compound; case; functional; remark; minimum N-N bond length [angstrom]; maximum N-N bond length [angstrom]; d(N-H) [angstrom]
gaseous Htriaz⁻; doublet, anion of: 1,3-diisopropyltriazene; ωB97X-D3(BJ); "more diffuse functions might bind the anion more; the ion is at best metastable"; 1.341; 1.434; 1.023